According to r2SCAN meta-GGA, Ca2LaPt2PdGa3 [Amm2, orthorhombic] has an average volume per atom of 20.5 Å3/atom.
At the PET-OMAD-S (machine-learned potential) level, V7Rh [Im-3m, cubic] shows an average volume per atom of 12.9 Å3/atom.
According to DFT (PBEsol), La3CuZrS7 [P63] has an average volume per atom of 22.9 Å3/atom.
At the EAM (force field) level, Pt7Ag [Fm-3m, cubic] shows an average volume per atom of 15.0 Å3/atom.
According to PET-MAD-S 1.6 (machine-learned potential), MgZrRuRh [F-43m, cubic] has an average volume per atom of 16.0 Å3/atom.
According to r²SCAN+SOC, La2Pd4Al3Si [P-4m2, tetragonal] (+2.4% biaxial strain in the (100) plane) has an average volume per atom of 19.9 Å3/atom.
At the HSE06 hybrid DFT level, Cs2ScCl5 [P4/mmm] shows an average volume per atom of 36.7 Å3/atom.
According to DFT (PBEsol), VPd2Cu [Fmmm, orthorhombic] (remark: doubtful: it relaxed to a cell whose proportions differ from the given one's by over 8%) has an average volume per atom of 13.4 Å3/atom.
According to r2SCAN meta-GGA, W4ReMo3Sn4 [Amm2, orthorhombic] (-1.5% biaxial strain in the (100) plane) has an average volume per atom of 18.2 Å3/atom.
At the r2SCAN meta-GGA level, Sr2SnO4 [I4/mmm] (at 15 GPa) shows an average volume per atom of 13.6 Å3/atom.
At the PET-OMat-S (machine-learned potential) level, Pb7SSe5Te [R3m, rhombohedral] shows an average volume per atom of 30.3 Å3/atom.
According to r2SCAN meta-GGA, K2BaIrO4 [I-4m2, tetragonal] (+2% biaxial strain in the (001) plane) has an average volume per atom of 18.1 Å3/atom.
At the DFT (PBEsol) level, Li10SiP2Se12 [P4_2mc, tetragonal] (+0.5% uniaxial strain along [100]) shows an average volume per atom of 21.7 Å3/atom.
At the HSE06 hybrid DFT level, AgCu3In3 [I4mm, tetragonal] (remark: doubtful: it relaxed to a cell whose proportions differ from the given one's by over 8%) shows an average volume per atom of 17.8 Å3/atom.
At the DFT (PBEsol) level, InGaAl3Sb5 [R3m, rhombohedral] (R3m order with 7% unlike pairs) shows an average volume per atom of 30.2 Å3/atom.
At the PET-MAD-S 1.6 (machine-learned potential) level, BaAg2SiO3Se [Cmm2, orthorhombic] (+1% biaxial strain in the (100) plane) shows an average volume per atom of 18.0 Å3/atom.
According to SevenNet-l3i5 (machine-learned potential), MgZrPd [P-62m, hexagonal] has an average volume per atom of 19.3 Å3/atom.
At the MACE-MPA-0 (machine-learned potential) level, HfZrCo2B6 [C2/m, monoclinic] shows an average volume per atom of 9.2 Å3/atom.
At the r2SCAN meta-GGA level, Ni2CoTaO6 [R3, rhombohedral] shows an average volume per atom of 10.2 Å3/atom.
According to DFT (PBEsol), Cu2ZnSnS2Se2 [P1, triclinic] has an average volume per atom of 21.0 Å3/atom.
According to PET-MAD-S 1.6 (machine-learned potential), Pb2ZnSnTe4 [P4/mmm] (at 0.5 GPa) has an average volume per atom of 31.5 Å3/atom.
According to r2SCAN meta-GGA, Hf2Ir2CoNiAl2 [P-4m2, tetragonal] (+1% uniaxial strain along [100]) has an average volume per atom of 14.8 Å3/atom.
According to SevenNet-0 (machine-learned potential), TlNaBi2Ti4O12 [Amm2, orthorhombic] has an average volume per atom of 14.0 Å3/atom.
According to DFT (PBEsol), YPd [Cmcm, orthorhombic] has an average volume per atom of 21.6 Å3/atom.